Calculated properties

InAl<sub>2</sub>P<sub>3</sub> in P3m1 was studied in PBE0@PBE, where its calculated smallest direct gap equals 3.403 eV.